Calculated properties

formula, functional, remark, ΔEr (each adsorbed species calculated separately) [eV]
AlH2* → AlH* + H* on Al/Cu-terminated η2-CuAl(001) (axes b < c < a), RPBE//rev-vdW-DF2, this method puts whole depositions too far uphill, 0.02
reaction Hf(MeCp)* → Hf* + (MeCp)* on Hf/N-terminated HfN(100), rev-vdW-DF2, this method puts whole depositions too far uphill, 1.17